DFT results

alpha-Al2O3 [R-3c], Ca on Al's site, charge +1, spin 1, about C1 symmetry, nucleus: O with 3 Al at 1.87 to 1.96 Å, 1 O at 2.13 Å and 1 Ca at 2.16 Å, 2.13 Å from the atom with the most spin by DFT-HSE06 → isotropic ¹⁷O hyperfine coupling a -33.3 MHz, axial ¹⁷O hyperfine coupling b (A∥ = a + 2b) -38.9 MHz, quadrupole coupling eQVzz/h of ¹⁷O -7.47 MHz, field-gradient asymmetry η 0.26, net spin on the atom (in its Voronoi cell) 0.468 electrons, net s spin on the atom (in its PAW sphere) 0.011 electrons
baddeleyite (zirconia), Ge_Zr–V_O center, charge -1, spin 1/2, on the O site with 3 Zr at a mean 2.09 Å, about C1 symmetry, nucleus: O with 3 Zr at 2.06 to 2.16 Å, 2.76 Å from the atom with the most spin by DFT-HSE06 → isotropic ¹⁷O hyperfine coupling a -11.7 MHz, axial ¹⁷O hyperfine coupling b (A∥ = a + 2b) -1.39 MHz, quadrupole coupling eQVzz/h of ¹⁷O -0.92 MHz, field-gradient asymmetry η 0.40, net spin on the atom (in its Voronoi cell) 0.017 electrons, net s spin on the atom (in its PAW sphere) 0.001 electrons
baddeleyite-type hafnium oxide, Si_Hf–Si_Hf center, charge -1, spin 1/2, about C1 symmetry, nucleus: O with 1 Si at 1.68 Å and 2 Hf at 2.10 to 2.18 Å, 1.68 Å from the atom with the most spin by DD-PBE0 on HSE06 geometries (remark: this charge is never the stable one) → isotropic ¹⁷O hyperfine coupling a -49.5 MHz, axial ¹⁷O hyperfine coupling b (A∥ = a + 2b) -9.65 MHz, quadrupole coupling eQVzz/h of ¹⁷O -2.92 MHz, net spin on the atom (in its Voronoi cell) 0.057 electrons
ordered Hf0.5Zr0.5O2 [Pc], Sr_Hf–V_O center, polar orthorhombic phase, Hf and Zr in alternate (001) planes, charge -1, spin 1/2, on the O site with 2 Hf and 1 Zr at a mean 2.11 Å, about C1 symmetry, nucleus: O with 2 Hf at 2.09 to 2.33 Å and 2 Zr at 2.16 to 2.24 Å, 2.24 Å from the atom with the most spin by r2SCAN on HSE06 geometries (remark: in a test radical the isotropic part was over 25% off the all-electron value) → isotropic ¹⁷O hyperfine coupling a -18.3 MHz, axial ¹⁷O hyperfine coupling b (A∥ = a + 2b) -5.20 MHz
beta-Ga2O3 [C2/m], vanadium (V, which isn't a vacancy) on Ga's site, charge +1, spin 1/2, on the Ga site with 6 O at a mean 2.00 Å, about Cs symmetry, nucleus: O with 1 V at 1.87 Å and 2 Ga at 1.89 Å, 1.87 Å from the atom with the most spin by DD-PBE0 on HSE06 geometries → isotropic ¹⁷O hyperfine coupling a 6.14 MHz, axial ¹⁷O hyperfine coupling b (A∥ = a + 2b) 1.62 MHz, quadrupole coupling eQVzz/h of ¹⁷O 4.84 MHz, net spin on the atom (in its Voronoi cell) -0.022 electrons
alpha-quartz SiO2 [P3221], Ir on Si's site, charge -2, spin 1/2, about C1 symmetry, nucleus: O with 1 Si at 1.58 Å and 1 Ir at 1.99 Å, 1.99 Å from the atom with the most spin by PBEsol on HSE06 geometries → isotropic ¹⁷O hyperfine coupling a 3.56 MHz, axial ¹⁷O hyperfine coupling b (A∥ = a + 2b) -14.5 MHz, quadrupole coupling eQVzz/h of ¹⁷O 4.92 MHz, net spin on the atom (in its Voronoi cell) 0.092 electrons